* Co3Mn3Sb2O16 [P1]: r²SCAN+U m*h,b 11 m_e, mh* (15° from a*) 29 m_e
* Mn2Co2NiIrAl2 [P-4m2]: r²SCAN average volume of manganese atoms by Bader partitioning 10.3 Å3, average volume of cobalt atoms by Bader partitioning 14.0 Å3, average volume of nickel atoms by Bader partitioning 15.7 Å3, average volume of iridium atoms by Bader partitioning 23.0 Å3, average volume of aluminum atoms by Bader partitioning 5.4 Å3
* Ti2PtP2 [P63/mmc]: r²SCAN electric field gradient (EFG) Vzz at titanium nuclei 0.00 ×10²¹ V/m²
* Cs2Mo7O22 [C2/c]: r²SCAN+SOC VB spin splitting 0.00 meV, spin-splitting parameter α of the valence band 0.00 eV Å, conduction-band spin splitting 0.00 meV, CB spin-splitting coefficient α 0.00 eV Å
* V13Mo2 [P-1]: r²SCAN plasma energy ħω_p 3.71 eV, rms band velocity at the Fermi level 2.62 ×10⁵ m/s, electrical resistivity times electron MFP 10.5 ×10⁻¹⁶ Ω m², minimum plasma frequency 3.44 eV, maximum plasma frequency 3.97 eV, electrical resistivity times electron mean free path (ρ·λ) for transport along the best axis 9.45 ×10⁻¹⁶ Ω m²
* UGa2 [P6/mmm]: r²SCAN nearest-neighbour Ga–Ga distance 2.45 Å, first-neighbor distance r(U–Ga) 3.19 Å
* SrPd2SbAs [P4/nmm]: r²SCAN ε2^inter(0.5 eV) 71, ε2^inter(0.75 eV) 53, ε2^inter(1 eV) 34, ε2^inter(1.25 eV) 30, ε2^inter(1.5 eV) 16, ε2^inter(2 eV) 7.9
* Pd6ZnAl [Cmmm]: r²SCAN Al quadrupolar coupling constant CQ (absolute value) 7.72 MHz, highest-frequency Al NQR line 2.29 MHz
* Ca3Pt4Si4 [Immm]: r²SCAN G 36.2 GPa, elastic modulus (E) 97.8 GPa, Poisson's ratio (μ) 0.35, crystal density 7.97 g/cm³, incompressibility K 103 GPa, universal anisotropy 1.2
* La2Pt4Ga5 [Fmmm]: r²SCAN number of 5d electrons per lanthanum atom in filled states 2.0, centroid of the occupied La 5d PDOS (EF = 0) -2.76 eV, number of 4f electrons per lanthanum atom in filled states 0.2, centroid of the occupied La 4f PDOS (EF = 0) -2.08 eV, number of 5d electrons per platinum atom in filled states 8.9, centroid of the occupied Pt 5d PDOS (EF = 0) -3.56 eV
* La5RuSn2 [Pbam]: r²SCAN C11 59.4 GPa, C12 33.2 GPa, C13 37.1 GPa, C22 87.7 GPa, C23 37.8 GPa, C33 88.1 GPa
* V4CP2 [P-62m]: r²SCAN DOS at the Fermi level 0.69 per eV per atom
* CaAsO2I [P21/m]: r²SCAN density of states effective mass for electrons 3.3 m_e, effective density of states at the conduction band edge at 300 K 1.5e+20 per cm³, gap to the next-higher conduction band 0.74 eV, mh* 1.7 m_e, m*_DOS,h 4.0 m_e, effective DOS Nv (T = 300 K) 2e+20 per cm³
* Rb2K3NpO6 [C2/m]: HSE calculated smallest direct band-gap energy Eg,dir 3.35 eV, calculated band gap with SOC 2.94 eV, calculated direct band gap with SOC 2.95 eV
* BaYBS4 [P2_1/m]: r²SCAN average volume of barium atoms by Bader partitioning 26.4 Å3, average volume of yttrium atoms by Bader partitioning 14.5 Å3, average volume of boron atoms by Bader partitioning 3.7 Å3, average volume of sulfur atoms by Bader partitioning 27.7 Å3
* Ni3AuN [Pmmm]: r²SCAN ρλ product along the least favorable axis 15.3 ×10⁻¹⁶ Ω m²
* Y7Rh6Sn23 [P-3m1]: r²SCAN number of 5p electrons per tin atom in filled states 2.6, centroid of the occupied Sn 5p PDOS (EF = 0) -3.21 eV
* BaSrMg2Ge2 [P4mm]: r²SCAN solar-weighted absorptance of an optically thick sample 56 %, VLT (10 nm film) 18 %, width of the hyperbolic region 0.00 eV, average imaginary part of the interband relative permittivity (800–2500 nm) 4.1
* Cs3La2TbTe6 [C2/m]: r²SCAN+rVV10 ΔHf -1.73 eV/atom
* C11H12Cl2N6O [P-1]: r²SCAN+rVV10 electron effective mass at 7° from [1−10] 1.7 m_e, electron effective mass at 8° from [110] 6.9 m_e
* Ba6Pt2CuBr3 [C2/m]: r²SCAN+rVV10 volume 35.8 Å3/atom
* Gd2Hf2O5S2 [I4/mmm]: HSE calculated electronic band gap 3.44 eV
* Ca2Ni3PtP4 [P-4m2]: r²SCAN DOS at EF with SOC 0.48 per eV per atom, atomisation energy per atom including spin-orbit effects 4.54 eV/atom
* Cs2EuMgSb2 [P-4m2]: r²SCAN+rVV10 shifted to the HSE06 gap calculated energy difference ΔE (absorption onset minus band gap) 0.15 eV, lowest photon energy with direct absorption coefficient α_dir ≥ 10 μm⁻¹ 2.24 eV, direct absorption coefficient at 589 nm 6.1 per μm, ideal solar cell efficiency for a 0.5 μm thick absorber with direct absorption only 27.2 %